First-principles data

crystal, case, functional, remark, d_avg of the bonds involved in the stretching mode [Å]
"SiO2(101) (α-cristobalite, 4.9 single silanols/nm²)", "band of the O-H stretch of OH bonded to Ru and Si (one mode per cell) at the reacting site after the step O-Ru(C5H5)* + H2O → O-Ru(OH)* + CpH (earlier: RuCp2 binds at O-H and loses Cp as CpH), cell covering 1.6 square nanometres", DFT-PBEsol, the product may have lower forms, 0.980
β-Si3N4(0001) with 6.0 NH2/nm² and 6.0 NH/nm², "band of the antisymmetric Si-N stretch of NH bonded to two Si (one mode per cell) at the reacting site after the step N-H* + MoF6 → N-MoF5* + HF, cell covering 1.5 square nanometres", DFT-PBEsol, "other bonds also changed, which the equation doesn't show; the product may have lower forms", 1.716